triclinic C7H14Cl2N4O2Zn (P-1, no. 2) / r2SCAN+rVV10 shifted to the HSE06 gap / RI at 589 nm (vibration direction 25° from b) 1.57 / RI at 589 nm (vibration direction 43° from a) 1.70 / n (λ = 589 nm, E at 49° to c) 1.72
rhombohedral ordered GeTe0.75Se0.25 (R3m, no. 160) / r2SCAN+rVV10 / mean net atomic charge of Ge from Bader analysis 0.47 e / mean net atomic charge of Te from Bader analysis -0.40 e / mean net atomic charge of Se from Bader analysis -0.67 e
AlVO3 (Pnma) / r2SCAN+U / distance to the convex hull 88 meV per atom / density 4.71 g/cm³
rhombohedral ordered K0.8Na0.2Cl (R-3m, no. 166) / r2SCAN+rVV10 / V/N 28.4 A^3/atom